First-principles data

Si0.5Ge0.5(100)-(2×1), with one H on each dimer atom, then modified (H replaced by Cl: 3.3 per nm²), recoil ejection of SiCl from the surface, kick along the outward normal to the group SiCl as a whole, which has 2 Si-Si and 1 Si-Ge bonds to the surface and whose Si lies 2.00 Å below the highest atom, 1.22 nm² cell at 0 K, one trajectory after a recoil of 9.558 eV
functional: r2SCAN molecular dynamics
magnetic moment within the SiCl's atomic spheres (at 9.69 fs): 0.00 μB
magnetic moment within the SiCl's atomic spheres (at 20.1 fs): 0.00 μB
magnetic moment within the SiCl's atomic spheres (at 33.47 fs): 0.00 μB
magnetic moment within the SiCl's atomic spheres (at 48.68 fs): 0.00 μB
magnetic moment within the SiCl's atomic spheres (at 64.08 fs): 0.04 μB
magnetic moment within the SiCl's atomic spheres (at 86.08 fs): 0.00 μB